When Th2Pt4B4C2H [#8] (NM calculation) is calculated with DFT-r2SCAN, the E_f is -0.55 eV atom⁻¹.
We ran DFT-r2SCAN on Ca2H6Os [#164] and found that its theoretical smallest direct gap is 2.36 eV.